Calculated properties

orthorhombic EuNiSi2 (Cmcm)
functional: PBEsol
remark: not the ground state
lattice parameter a: 4.081 Å
b-axis length: 16.30 Å
c lattice constant: 3.994 Å

orthorhombic Al4PAsSb2 (Amm2)
functional: r2SCAN
lattice parameter a: 4.153 Å
b-axis length: 8.303 Å
c lattice constant: 11.77 Å
density ρ: 3.742 g/cm^3
average nearest-neighbor distance ⟨d_NN⟩: 2.493 Å
mean Al–neighbor distance (4 nearest neighbors): 2.547 Å